{"formula": "ordered CdAl₀.₇₅Ga₀.₂₅AsS", "sg": "R3m", "xc": "HSE06 hybrid DFT", "alloy formation enthalpy from the R3m parent compounds CdGaAsS and CdAlAsS [meV/atom]": 0.522}
{"formula": "ordered CdAl₀.₂₅Ga₀.₇₅AsS", "sg": "R3m", "xc": "B1WC", "remark": "doubtful: it includes the strain energy of another functional's geometry", "alloy formation enthalpy from the R3m parent compounds CdGaAsS and CdAlAsS [meV/atom]": 0.653}